| formula | space group | system | method | remark | result |
|---|---|---|---|---|---|
| AlSnSbO6 | P-31c | substitutional F on the O site, in the growth environment that most promotes this defect | r2SCAN with HSE06 band edges | - | defect formation energy E^f for a mid-gap Fermi level -0.22 eV |
| Ti9O17 | P-1 | neutral missing O atom, Wyckoff 2i, x = 0.13, y = 0.29, z = 0.04, oxygen-rich growth | r2SCAN+U | - | change in total magnetization 0.0 Bohr magnetons |
| Y2Ge2O7(100) slab | P43212 | terminated by O (out of YGeO2) over a half-occupied layer of O, a half-occupied layer of O, YGeO (out of YGeO2) and Y, from the bulk band edges | r2SCAN meta-GGA | - | valence band maximum below the vacuum level 7.94 eV |
| alpha-PbO | - | substitutional C on the O site, in the growth environment that most promotes this defect | r2SCAN+rVV10 with HSE06 band edges | further charges may be stable | defect formation energy of the -2 charge state for E_F at the valence band edge 7.38 eV |
| ScAuAl4Ge2(10-11) slab | R-3m | terminated by a half-occupied layer of Sc over Al | r2SCAN meta-GGA | - | displacement of surface scandium atoms away from the middle of the slab -0.48 angstrom |
| Ba3P6O6N8 | P-3 | N on the O site | DD-RSH-CAM | - | (+/0) charge transition level above the VBM 0.89 eV; (+/0) charge transition level below the CBM 6.54 eV; (0/-) charge transition level above the VBM 2.35 eV; (0/-) charge transition level below the CBM 5.08 eV |
| C12H12CdN12(110) slab | P-1 | terminated by H over H and N | r2SCAN+rVV10 | - | computed band gap at the surface 4.29 eV |
| sinoite (Si2N2O) | - | substitutional F on the O site paired with substitutional P on the Si site | HSE06 hybrid DFT | - | spin magnetic moment in the +2 charge state 0 Bohr magnetons; spin magnetic moment in the +1 charge state 1 Bohr magnetons; spin magnetic moment in the 0 charge state 0 Bohr magnetons; spin magnetic moment in the -2 charge state 0 Bohr magnetons |
| Nb4FeSi(100) slab | P4/mcc | terminated by a half-occupied layer of Si over Nb | r2SCAN meta-GGA | - | displacement of surface silicon atoms away from the middle of the slab -0.13 angstrom |
| β-Si3N4 | - | substitutional P on the Si site paired with a missing Si atom | HSE06 hybrid DFT | the host may rearrange around P_Si–v_Si(-1); P_Si–v_Si can rearrange into a lower defect; v_Si can rearrange into a lower defect | pairing energy (P_{Si}[+] + v_{Si}[2-] ⇌ (P_{Si}-v_{Si})[-], isolated defects minus complex) 2.00 eV |
| stannite Cu2CdGeSe4(001) slab | - | terminated by a half-occupied layer of Cu over 2 Se, from the bulk band edges | r2SCAN meta-GGA | - | valence band maximum below the vacuum level 4.83 eV |
| SrAl2Si2 | P-3m1 | neutral missing Al atom, Al-rich conditions | r2SCAN meta-GGA | - | unrelaxed E_form 2.84 eV |
| monoclinic HfO2 | P21/c | Ti on Hf's site next to interstitial F | HSE06 hybrid DFT | the host may rearrange around Ti_Hf–F_i(0); Ti_Hf–F_i can rearrange into a lower defect; the host may rearrange around F_i(0); F_i can rearrange into a lower defect | pairing energy (neutral defects, isolated defects minus complex) 0.23 eV |
| Sr5CaAl2O8F2 | Fmm2 | substitutional Ho on the Ca site | r2SCAN with HSE06 band edges | further charges may be stable | full width at half maximum of the emission band at 300 K for hole capture at charge 0 0.65 eV |
| B11 TiAg | - | neutral missing Ag atom, Ag-rich conditions | r2SCAN meta-GGA | - | unrelaxed E_form 1.22 eV; change in total magnetization 0.0 Bohr magnetons |
| Sn2WO5 | P21/c | (100) surface, ending in O over Sn | r2SCAN+rVV10 | - | directionally averaged tensile surface stress 0.3 N/m |